{"compound": "cubic PbS(110) covered by orthorhombic Si₂CN₄(100)", "method": "r2SCAN+rVV10", "work of separation W_sep [J m-2]": 0.860, "shortest nearest-neighbour distance across the interface [angstrom]": 2.18, "interface dipole potential [eV]": 1.27}
{"compound": "orthorhombic SiS₂(010) covered by rock-salt NbN(100)", "method": "r2SCAN+rVV10", "remark": "this method failed a lab check: work of separation", "work of separation W_sep [J m-2]": 0.436}
{"compound": "cubic Li₂S(110) covered by cubic ZnSe(110), coincidence cell 2", "method": "r2SCAN+rVV10", "work of separation W_sep [J m-2]": 0.372, "shortest nearest-neighbour distance across the interface [angstrom]": 2.38, "interface dipole potential [eV]": 0.963}
{"compound": "rhombohedral Al₂O₃(011̄2) covered by chalcopyrite CuBS₂(101)", "method": "r2SCAN+rVV10", "work of separation W_sep [J m-2]": 0.758, "shortest nearest-neighbour distance across the interface [angstrom]": 1.98, "interface dipole potential [eV]": 0.855}
{"compound": "Au(111) on Ga2O3(0001) (corundum structure)", "method": "r2SCAN+rVV10", "remark": "this method failed a lab check: a work of adhesion's change between two substrates", "work of separation W_sep [J m-2]": 0.860, "min(W_sep, 2γ_metal) [J m-2]": 0.861}
{"compound": "rhombohedral Ga₂O₃(011̄2) covered by cubic LaCd(111)", "method": "r2SCAN+rVV10", "remark": "this method failed a lab check: work of separation", "work of separation W_sep [J m-2]": 2.52}
{"compound": "rhombohedral Bi(0001) covered by hexagonal C(0001)", "method": "r2SCAN+rVV10", "work of separation W_sep [J m-2]": 0.273, "shortest nearest-neighbour distance across the interface [angstrom]": 3.52, "work function of C minus that of Bi [eV]": 0.394}
{"compound": "tetragonal Ba₄Sb₂O(001) covered by hexagonal BaAg₅(112̄1)", "method": "r2SCAN+rVV10", "remark": "this method failed a lab check: work of separation", "work of separation W_sep [J m-2]": 0.894}
{"compound": "cubic K₂PtCl₆(110) covered by tetragonal Ga₂AsP(100) [zincblende (110)]", "method": "r2SCAN+rVV10", "work of separation W_sep [J m-2]": 0.277, "shortest nearest-neighbour distance across the interface [angstrom]": 2.13, "interface dipole potential [eV]": -0.826}
{"compound": "orthorhombic YF₃(010) covered by tetragonal CuGaS₂(110)", "method": "r2SCAN+rVV10", "work of separation W_sep [J m-2]": 0.331, "shortest nearest-neighbour distance across the interface [angstrom]": 1.86, "interface dipole potential [eV]": 0.625}
{"compound": "sillenite-type Bi₁₂GeO₂₀(110) covered by cubic RbAu(110)", "method": "r2SCAN+rVV10", "work of separation W_sep [J m-2]": 0.995, "shortest nearest-neighbour distance across the interface [angstrom]": 2.62, "interface dipole potential [eV]": -1.39}
{"compound": "monoclinic Ag₂SiS₃(001) covered by face-centered cubic Au(100)", "method": "r2SCAN+rVV10", "remark": "this method failed a lab check: work of separation", "work of separation W_sep [J m-2]": 1.03}
{"compound": "4H SiC(11-20) on P63mc AlN(11-20)", "method": "r2SCAN+rVV10", "work of separation W_sep [J m-2]": 4.67, "shortest nearest-neighbour distance across the interface [angstrom]": 1.82, "interface dipole potential [eV]": 1.71}
{"compound": "P4/mmm MnIr(112) on Pnma BaCu2S2(100)", "method": "r2SCAN+rVV10", "remark": "this method failed a lab check: work of separation", "work of separation W_sep [J m-2]": 2.69}
{"compound": "cubic AlP(110) covered by H-phase Ti₂AlN(0001), coincidence cell 2", "method": "r2SCAN+rVV10", "remark": "this method failed a lab check: work of separation", "work of separation W_sep [J m-2]": 3.11}
{"compound": "zinc-blende BN(100) covered by tetragonal Ga₂AsP(001) [zincblende (100)]", "method": "r2SCAN+rVV10", "work of separation W_sep [J m-2]": 1.41, "shortest nearest-neighbour distance across the interface [angstrom]": 1.89, "interface dipole potential [eV]": -0.0715}